antiferroelectric orthorhombic HfO3Pb / DFT-r2SCAN / density: 10.22 g/cm³ / energy above competing phases: 19 meV/atom / cohesive energy: 6.30 eV/atom
Si4TaW (C2/m, monoclinic) / DFT-r2SCAN / density: 9.48 g/cm³ / energy above competing phases: 38 meV/atom / cohesive energy: 6.11 eV/atom / states at Fermi level: 0.23 per eV per atom
Pd8B (Pmmm) / DFT-r2SCAN / density: 11.17 g/cm³ / energy above competing phases: 42 meV/atom / cohesive energy: 4.45 eV/atom / states at Fermi level: 1.10 per eV per atom
orthorhombic InLaO3 / DFT-r2SCAN / density: 7.12 g/cm³ / energy above competing phases: -31 meV/atom / cohesive energy: 5.77 eV/atom
L11 CuPt / DFT-r2SCAN / density: 15.77 g/cm³ / energy above competing phases: -24 meV/atom / cohesive energy: 4.97 eV/atom / states at Fermi level: 0.38 per eV per atom; vs experiment: CuPt (rhombohedral mineral, R-3m): density = 15.63 g/cm³ (calculated from X-ray cell)
F6Rb2Zr (Fm-3m, cubic) / DFT-r2SCAN / density: 3.65 g/cm³ / cohesive energy: 5.01 eV/atom
NbRh5 (R-3m, rhombohedral) / DFT-PBE / density: 11.56 g/cm³ / energy above competing phases: 19 meV/atom / cohesive energy: 6.27 eV/atom / states at Fermi level: 0.97 per eV per atom
Br6ClHf2 (P-1, triclinic) / vdW-DF-cx / density: 5.32 g/cm³ / energy above competing phases: 27 meV/atom
BiCa2Na3O6 (Fddd, orthorhombic) / r2SCAN+rVV10 / density: 4.77 g/cm³ / energy above competing phases: -30 meV/atom / cohesive energy: 4.46 eV/atom
IrB2 (C2/m) / r2SCAN+rVV10 / density: 12.63 g/cm³ / cohesive energy: 6.83 eV/atom / states at Fermi level: 0.36 per eV per atom
chalcopyrite MgSnAs2 (I-42d) / r2SCAN+rVV10 / density: 4.44 g/cm³ / energy above competing phases: -27 meV/atom / cohesive energy: 3.25 eV/atom
H3MgNa (Fd-3m, cubic) / DFT-r2SCAN / density: 1.38 g/cm³ / energy above competing phases: 93 meV/atom / cohesive energy: 2.17 eV/atom
As4Se6 (Fd-3m) / r2SCAN+rVV10 / density: 3.48 g/cm³ / energy above competing phases: 145 meV/atom / cohesive energy: 2.84 eV/atom; vs experiment: As4Se6 (amorphous): density = 4.62 g/cm³ (290 K); As4Se6 (phase not stated): cohesive energy = 2.93 eV per atom (heats of formation)
F4LiY (P4/nbm, tetragonal) / DFT-r2SCAN / density: 4.06 g/cm³ / energy above competing phases: 17 meV/atom; vs experiment: F4LiY (scheelite, I41/a): density = 3.99 g/cm³ (300 K)
Br2Mg (P-3m1, trigonal) / r2SCAN+rVV10 / density: 3.85 g/cm³ / cohesive energy: 3.30 eV/atom; vs experiment: density = 3720 kg/m³, or 3.72 g/cm³ (298 K), cohesive energy = 3.12 eV per atom (heats of formation)
Ba3NiRh (R3m, rhombohedral) / r2SCAN+rVV10 / density: 4.91 g/cm³ / cohesive energy: 3.58 eV/atom / states at Fermi level: 0.29 per eV per atom
Ge2Ir2Sr (I4/mmm, tetragonal) / DFT-r2SCAN / density: 10.77 g/cm³ / energy above competing phases: -108 meV/atom / cohesive energy: 5.48 eV/atom / states at Fermi level: 0.23 per eV per atom
BrGdO (P4/nmm, tetragonal) / r2SCAN+rVV10 / density: 6.89 g/cm³ / energy above competing phases: -133 meV/atom / cohesive energy: 6.09 eV/atom
As2Cu2Hf (P-3m1, trigonal) / r2SCAN+rVV10 / density: 9.03 g/cm³ / energy above competing phases: 26 meV/atom / cohesive energy: 4.71 eV/atom / states at Fermi level: 0.12 per eV per atom
AlAuBa2 (Amm2, orthorhombic) / DFT-r2SCAN / density: 5.82 g/cm³ / energy above competing phases: 47 meV/atom / cohesive energy: 3.27 eV/atom / states at Fermi level: 0.70 per eV per atom
GaLi2Pt (F-43m, cubic) / r2SCAN+rVV10 / density: 8.61 g/cm³ / energy above competing phases: -47 meV/atom / cohesive energy: 3.76 eV/atom / states at Fermi level: 0.32 per eV per atom
P2Pt3 (Pccn, orthorhombic) / DFT-r2SCAN / density: 13.24 g/cm³ / energy above competing phases: 77 meV/atom / cohesive energy: 5.24 eV/atom / states at Fermi level: 0.29 per eV per atom
F7Ga2Na (C2, monoclinic) / DFT-r2SCAN / density: 4.20 g/cm³ / energy above competing phases: 9 meV/atom / cohesive energy: 4.23 eV/atom
AlDy2Ni2 (Immm, orthorhombic) / DFT-r2SCAN / density: 8.47 g/cm³ / energy above competing phases: -9 meV/atom / states at Fermi level: 0.56 per eV per atom